Simulation summary

crystal, system, method, remark, result
Si₄O₅N₂ on (001)-oriented Si, "Si dangling bond (backed by three Si, a centre of the Pb family) with added SH near the interface, z = 0.9 Å into Si, with z = 0 at interface 1", HISS, "one site in one model; the site was built around H, so may be tight; a lower structure may be missing; the passivant also bonds to other atoms; not checked against measurements", Eb (positive if bound) relative to an isolated SH radical at fixed charge +1 -0.43 eV
Si dangling bond (backed by two Si and one Ge) with added SH near the interface of SiO2 on Si0.5Ge0.5(001) strained to Si, at a depth of 0.8 Å in the Si₀.₅Ge₀.₅ from interface 2, HISS, "one site in one model; the site was built around H, so may be tight; a lower structure may be missing; its depth differs with its charge; not checked against measurements", "Eb (positive if bound) relative to an isolated SH radical at fixed charge 0 2.41 eV; Eb (positive = bound) vs. free SH radical, EF = E_VBM of Si₀.₅Ge₀.₅ 2.41 eV; binding energy relative to an isolated SH radical (positive if bound), EF at the middle of the Si₀.₅Ge₀.₅ gap 2.41 eV; binding energy of SH (positive for bound) referenced to the free SH radical, EF at the conduction-band minimum of Si₀.₅Ge₀.₅ 2.15 eV"